First-principles data

When scheelite SrWO4 is calculated with HSEsol, the ΔHf is -2.7 eV atom⁻¹. In experiments on it, the formation enthalpy is -393 kcal/mol (298 K). We ran r2SCAN+rVV10 on monoclinic Ba2PdH4 (space group P21/c, monoclinic) and found that its K0 is 37 GPa.